Computed values

## 4H-SiC (P63mc), Si_C-Si_C pair, 4H polytype, charge +1, spin 1/2, on the hexagonal site of C and the hexagonal site of C, about Cs symmetry, nucleus: Si with 4 Si at 2.17 to 2.22 Å, part of the defect and with the most spin, mean of 2 alike
HSE06 results
remark: the isotropic part lacks core polarization
isotropic ²⁹Si hyperfine coupling a: -27.3 MHz
axial ²⁹Si hyperfine coupling b (A∥ = a + 2b): -27.4 MHz